Simulation summary

With DFT-PBEsol, we obtain for B11 TiCu (+1.5% (110) biaxial strain, out-of-plane dimension fixed) a D(E) averaged from about 0.2 eV below to about 0.2 eV above E_F of 0.616 states/eV per atom, a ⟨v_F⟩ of 3.755 10⁵ m/s, a strain energy E_s of 6.015 meV atom⁻¹ and a mean in-plane stress σ_∥ (positive = tensile) of 4.791 GPa.

Calculations on Ag₂PdSn [Pm, No. 6] (-1.5% (100) biaxial strain, out-of-plane dimension fixed) with DFT-PBE yield a D(E) averaged from about 0.2 eV below to about 0.2 eV above E_F of 0.362 states/eV per atom, a strain energy E_s of 6.363 meV atom⁻¹ and a mean in-plane stress σ_∥ (positive = tensile) of -3.742 GPa.

Calculations on TaNbSiGe [Pmm2] with DFT-PBEsol yield a D(E) averaged from about 0.2 eV below to about 0.2 eV above E_F of 0.376 states/eV per atom.

With DFT (LDA), we obtain for B2NSb [P3m1] a D(E) averaged from about 0.2 eV below to about 0.2 eV above E_F of 0.244 states/eV per atom and a ⟨v_F⟩ of 4.237 10⁵ m/s.

Calculations on a 2D slab of NbTe₂ with DFT-PBEsol yield a D(E) averaged from about 0.2 eV below to about 0.2 eV above E_F of 1.150 states/eV per atom.

Calculations on HgGeSeTe [P4/mmm, No. 123] with DFT-PBEsol yield a D(E) averaged from about 0.2 eV below to about 0.2 eV above E_F of 0.325 states/eV per atom and a ⟨v_F⟩ of 6.318 10⁵ m/s.

Calculations on TaPtSe₄ [C2/m, No. 12] (external pressure of 4 GPa) with PBE+D3(BJ) yield a D(E) averaged from about 0.2 eV below to about 0.2 eV above E_F of 0.566 states/eV per atom.

With DFT-PBEsol, we obtain for Si₂GeSn [P3m1, No. 156] (uniaxial [112̄0] strain of +1.6%) a D(E) averaged from about 0.2 eV below to about 0.2 eV above E_F of 0.067 states/eV per atom, a strain energy E_s of 1.887 meV atom⁻¹ and a uniaxial tensile stress (negative in compression) of 1.671 GPa.

With PW91, we obtain for a 2D slab of Ge₂WCrTe₆ (biaxial in-plane strain ε = +2.4%) a D(E) averaged from about 0.2 eV below to about 0.2 eV above E_F of 0.806 states/eV per atom, a spin polarization around the Fermi energy of -8.49 % and a maximum local spin moment of 2.972 μB.

Calculations on Ti₂SiGe [Pmmm, No. 47] ((001) biaxial strain, ε = +1%) with PBE+SOC yield a D(E) averaged from about 0.2 eV below to about 0.2 eV above E_F of 0.599 states/eV per atom.

With PW91, we obtain for TiTaNbC₃ [I4mm, No. 107] a D(E) averaged from about 0.2 eV below to about 0.2 eV above E_F of 0.327 states/eV per atom.

Calculations on In₂TeP [Imma, No. 74] with SCAN yield a D(E) averaged from about 0.2 eV below to about 0.2 eV above E_F of 0.222 states/eV per atom.

Calculations on TaVS₂Se₂ [P3m1, No. 156] with vdW-DF2 yield a D(E) averaged from about 0.2 eV below to about 0.2 eV above E_F of 0.572 states/eV per atom, a spin polarization around the Fermi energy of -13.75 % and a maximum local spin moment of 0.951 μB.

With optB88-vdW, we obtain for GaS [P6₃/mmc, No. 194] (initial structure: wurtzite) a D(E) averaged from about 0.2 eV below to about 0.2 eV above E_F of 0.384 states/eV per atom, a ⟨v_F⟩ of 6.491 10⁵ m/s and a structural energy difference relative to the P6̄m2 form of 285.1 meV atom⁻¹.

Calculations on TaMoP₂Cl₂ [P6̄m2, No. 187] (external pressure of 4 GPa) with r2SCAN+rVV10 yield a D(E) averaged from about 0.2 eV below to about 0.2 eV above E_F of 0.614 states/eV per atom.

Calculations on RuCo₃GeSi₃ [R3, No. 146] with DFT-PBEsol yield a D(E) averaged from about 0.2 eV below to about 0.2 eV above E_F of 0.608 states/eV per atom, a spin polarization around the Fermi energy of -40.89 % and a maximum local spin moment of 0.261 μB.